Si [Ia-3], +1.5% uniaxial strain along [110]; GFN1-xTB (tight binding); strain energy 1.440 meV/atom; uniaxial stress (tension positive) 1.514 GPa
lonsdaleite Ge, +4.5% [0001]/[1-100] shear strain; r²SCAN; strain energy 6.332 meV/atom; shear component of the stress tensor 1.949 GPa
monoclinic Ba3Ag2Sb4 [C2/m], +4.5% [001]/[010] shear strain; HISS+SOC; strain energy 3.120 meV/atom; shear component of the stress tensor 0.664 GPa
L12 Fe3Pt [Pm-3m], (111) biaxial strain, ε = -0.5%; EAM (force field); strain energy 0.562 meV/atom; average of the two in-plane principal stresses (tension taken as positive) -1.528 GPa